Simulation summary

intermetallic La2Rh3Al (R-3m, #166), neutral Vac_La, 24-atom supercell, referenced to the pure elements / HSE (remark: doubtful: it includes the strain energy of another functional's geometry) / defect formation enthalpy ΔH_f: 2.11 eV
Li2CrCl4 (lithium chromium chloride) (C2/c, #15), K_Li (6-fold site), 1/8 substitution / HSE (remark: not the ground state) / calculated energy of the lowest unoccupied state relative to the highest occupied state: 3.352 eV / M_tot per cell: 16 μ_B / highest spin moment of any atom: 3.728 μ_B
HgZnSSe (P2221, #17), (110) face, 12.2 Å thick / HSE / avg. NN distance r_NN: 2.405 Å / slab thickness between the outermost nuclei: 10.93 Å / minimum interatomic distance: 2.276 Å
ZrCoSi (zirconium cobalt silicide) (Pnma, #62), (100) face, 16.0 Å thick / GGA-PBEsol / vacuum work function: 4.78 eV